DFT results

[PET-OMAD-S (machine-learned potential)] Cu2ZnSiSe2Te2 (space group Fmm2): bulk modulus = 62 GPa
[MEAM (force field)] MnCo5Ni4 (space group Pmmm): bulk modulus = 198 GPa